[PBE] MnCoNi4Al4 (P4mm), +1% biaxial strain in the (001) plane: net magnetic moment = 0.45 μB per atom
[PBEsol] InGa5P3As3 (Cm), -0.75% biaxial strain in the (001) plane: longest distance from P to its first shell of neighbours = 2.518 Å, strain normal to the (001) plane = 0.560 %
[PBEsol] Ga2Al2Sb3P (P3m1), +3% biaxial strain in the (0001) plane, other dimensions held: mean distance to the nearest neighbour = 2.588 Å, shortest distance from Al to its first shell of neighbours = 2.573 Å, longest distance from Al to its first shell of neighbours = 2.711 Å
[PBEsol] ZnCdTe2 (P3m1): volume = 31.1 Å³ per atom
[r2SCAN+rVV10] Si3Ge2Sn (P3m1) (remark: doubtful: so small a gap may close between the k-points): calculated band gap = 0.06 eV
[PET-MAD-S 1.6 (machine-learned potential)] HgCd2Mg2Te5 (R3m): volume = 34.7 Å³ per atom
[PBEsol] hexagonal lanthanum oxide (P-3m1), under biaxial strain of +1.6% in the (0001) plane, other dimensions fixed: hole mass (harmonic mean over directions) = 1.797 m_e, energy relative to the unstrained cell = 7.962 meV/atom, mean in-plane stress, positive in tension = 5.103 GPa
[PBE] Cu2InAlO4 (Imm2), +0.5% biaxial strain in the (100) plane: lattice constant a = 3.088 Å, lattice constant b = 23.13 Å, lattice constant c = 5.510 Å, density = 5.618 g/cm³, mean distance to the nearest neighbour = 1.918 Å, shortest distance from Al to its first shell of neighbours = 1.930 Å
[PBE] Ta2O5 (Pmmn), -1.5% biaxial strain in the (100) plane: hole mass (harmonic mean over directions) = 2.165 m_e, energy relative to the unstrained cell = 8.005 meV/atom, mean in-plane stress, positive in tension = -6.402 GPa
[PBE+D3(BJ)] Sn2VSe6 (P-3m1): density of states within about 0.2 eV of the Fermi level = 0.365 states/eV per atom, spin polarisation near the Fermi level = 69.04 %, largest spin moment on one atom = 1.450 μB
[HSE06@PBE] arsenic trisulfide (As2S3) (C2/m), with the lattice vectors of As2Se3: calculated smallest direct gap = 1.402 eV [measured: unstrained As2S3 (phase not stated): smallest direct gap = 2.9 eV (single crystal, optical absorption and reflectivity)]
[PBEsol] BiInAg (Imm2), under uniaxial strain of +2% in the [010] direction: density of states within about 0.2 eV of the Fermi level = 0.430 states/eV per atom, mean Fermi velocity = 9.444 10⁵ m/s, uniaxial stress, positive in tension = 0.521 GPa
[PBEsol] Sr2PbO4 (Pbam): mean electron effective mass = 0.36 electron masses
[PBE] HfSeTe, sheet: lattice constant a = 3.853 Å, lattice constant b = 6.693 Å, mean distance to the nearest neighbour = 2.756 Å, height between the outermost atoms = 3.695 Å, shortest distance from Hf to its first shell of neighbours = 2.685 Å, longest distance from Hf to its first shell of neighbours = 2.897 Å
[PBEsol] YLaLi6Sb4 (P2/m), with the lattice vectors of Li6LaYBi4 (remark: doubtful: the gap is so narrow that the bands may be crossed or inverted): calculated band gap = 0.07 eV
[PBEsol] Au3Ag3Sn2 (Pmm2), at 5 GPa: longest distance from Sn to its first shell of neighbours = 3.012 Å, change in volume = -4.183 %